DFT results

wurtzite AlN, Ge–Mg defect pair (GeAl–MgAl), charge -1, spin 1/2, about C1 symmetry, nucleus: Al with 4 N at 1.84 to 1.90 Å, 3.22 Å from the atom with the most spin by r2SCAN on HSE06 geometries (remark: this charge is never the stable one; the isotropic part lacks core polarization) → ²⁷Al Fermi contact coupling A_iso 22.5 MHz, ²⁷Al anisotropic hyperfine constant b (A∥ = a + 2b) 2.11 MHz
α-Al₂O₃ (space group R-3c), Cl–La defect pair (ClO–LaAl), charge 0, spin 1/2, about C1 symmetry, nucleus: Al with 5 O at 1.79 to 1.95 Å and 1 Cl at 2.25 Å, 3.4 Å from the atom with the most spin by HSE06 (remark: this charge is never the stable one; the isotropic part lacks core polarization) → ²⁷Al Fermi contact coupling A_iso 60.5 MHz, ²⁷Al anisotropic hyperfine constant b (A∥ = a + 2b) 1.32 MHz